| Formula | Space group | Case | Functional | Direction-averaged κ_L for 50 nm grains at 300 K from the phonon BTE with an MLIP [W m-1 K-1] |
|---|---|---|---|---|
| AlWO4 | C2/m | temperature: 300, grain: 50 | Boltzmann equation in PET-MAD, on a structure that the potential relaxed and DFT didn't | 13.49 |